[vdW-DF-C09] A15 IrV3: density of states within about 0.2 eV of the Fermi level = 0.709 states/eV per atom
[LDA] In2NP in P3m1: density of states within about 0.2 eV of the Fermi level = 0.129 states/eV per atom
[PBE] tetragonal CsO2 in I4/mmm, (110) in-plane biaxial strain of +3%, no out-of-plane cell relaxation: density of states within about 0.2 eV of the Fermi level = 2.269 states/eV per atom, mean Fermi velocity = 0.822 10⁵ m/s
[PW91] rutile-type O2Ru, +3% biaxial strain parallel to (001): density of states within about 0.2 eV of the Fermi level = 0.729 states/eV per atom